Ga4O5F2 (space group C2/m)
functional: rev-vdW-DF2
K0: 111 GPa

Sc₈HfB₁₂N₂F (space group #164)
functional: r2SCAN meta-GGA
formation enthalpy: -1.27 eV/atom

LaV₃O₉ (space group #11)
functional: r2SCAN meta-GGA
formation enthalpy: -2.84 eV/atom

Tl11CuPa4F32 (space group Cm)
functional: PBE0
atomic volume: 20.4 Å3/atom

(112) ThHfO₄ surface (space group #88)
functional: r2SCAN meta-GGA
ionization energy: 6.20 eV

(11-24) ZrAgZn surface (space group #194)
functional: r2SCAN meta-GGA
E_vac − EF: 3.97 eV

NaCa(BF₄)(SO₄) (space group #119)
functional: r2SCAN+rVV10
formation enthalpy: -2.78 eV/atom

CsTi₄Ta₆In₄ (space group #123)
functional: DFT (PBEsol)
atomic volume: 23.2 Å3/atom

MoAs₂S (space group #2)
functional: r2SCAN meta-GGA
crystal density: 5.63 g cm⁻³
energy relative to competing phases: 25 meV atom⁻¹
cohesive energy per atom: 4.02 eV/atom
total density of states (TDOS) at EF: 0.14 per eV per atom

Nb₄IrB₄ (space group #71)
functional: r2SCAN meta-GGA
remark: the magnetic order is undecided
largest atomic magnetic moment: 0.18 μB
spontaneous magnetization: 0.03 T
unsigned degree of spin polarisation at EF: 16 %
E(lowest non-FM order) − E(FM): 0.0 meV per magnetic atom

Ca₄Cu₃Ga (space group #26)
functional: r2SCAN meta-GGA
crystal density: 3.57 g cm⁻³
energy relative to competing phases: 21 meV atom⁻¹
cohesive energy per atom: 3.06 eV/atom
total density of states (TDOS) at EF: 0.62 per eV per atom

Al₃Si₂AsS₂ (space group #156)
functional: HSE06 hybrid DFT
atomic volume: 22.8 Å3/atom

(11-1) PbThO₄ surface (space group #13)
functional: HSE06, as a correction to r2SCAN+rVV10
ionization potential from the HSE06 hybrid functional: 7.60 eV
HSE06 electron affinity of the most stable surface: 4.51 eV

SrV10O15 (space group Cmce)
functional: r2SCAN+U
crystal density: 5.00 g cm⁻³
energy relative to competing phases: -19 meV atom⁻¹

moganite (silicon(IV) oxide), (301) slab
functional: r2SCAN meta-GGA
surface formation energy: 1.93 J/m2
measured: SiO2 (phase not stated): mean surface energy 0.287 J/m² (surface free energy in vacuo)

MnFe6Al (space group Cmmm), (112) surface
functional: r2SCAN meta-GGA
surface formation energy: 2.55 J/m2

yttrium cyanamide (Y₂(CN₂)₃) (space group #12)
functional: r2SCAN meta-GGA
calculated min. direct gap: 4.13 eV

FeCoPt (space group #44)
functional: r2SCAN meta-GGA
shear modulus of elasticity: 73 GPa
elastic modulus (E): 197 GPa

silicon(IV) sulfide (SiS₂) (space group #5)
functional: r2SCAN meta-GGA
calculated min. direct gap: 2.39 eV

(331) LiPtZn₂ surface (space group #216)
functional: r2SCAN+rVV10
surface formation energy: 1.26 J/m2

Ac₄Co₃WO₁₂ (space group #14)
functional: r2SCAN+U
crystal density: 9.02 g cm⁻³
energy relative to competing phases: -8 meV atom⁻¹

D019 yttrium trialuminide (space group #194)
functional: DFT-LDA
K0: 80 GPa

Cs₂Ba₄Hf₃Ta₂O₁₆ (space group #139)
functional: r2SCAN meta-GGA
formation enthalpy: -3.33 eV/atom

Li2MnC (space group P6/mmm)
functional: r2SCAN meta-GGA
K0: 59 GPa